Simulation summary

Compound; Case; Functional; Shortest bond from adsorbate O to surface Cu [Å]; Largest change in C-O bond length on adsorption [Å]; Largest change in O-H bond length on adsorption [Å]; Largest change in C-H bond length on adsorption [Å]
HCOOH on unpassivated, bare Cu(111); undissociated, 1.14 molecules/nm²; r2SCAN+rVV10; 2.10; -0.035; 0.028; -0.003